First-principles data

SCAN run on STeY2 (R3m) finished: density of states within about 0.2 eV of the Fermi level = 0.178 states/eV per atom, mean Fermi velocity = 3.285 10⁵ m/s
HSE06 run on sodium hydride (P63/mmc) finished: calculated smallest direct gap = 5.117 eV
r2SCAN run on Li3NbS2Se2 (Cmm2), +1.6% biaxial strain in the (100) plane finished: energy relative to the unstrained cell = 0.857 meV/atom, mean in-plane stress, positive in tension = 0.361 GPa
rVV10 run on C10H16N2O2 (P-1) (remark: without LO-TO splitting) finished: top optical phonon = 3321 cm-1
LDA run on AlKO6PbSn (R3) finished: energy of formation = -2.05 eV/atom
GAM run on SrTe3 (P-421m) finished: elastic Debye temperature = 118.0 K
GLLB-SC run on Bi4SSeTe4 (P2/m) finished: calculated smallest direct gap = 0.716 eV
WC run on niobium diphosphide (C2/m), +3% biaxial strain in the (001) plane finished: calculated band gap = 0.00 eV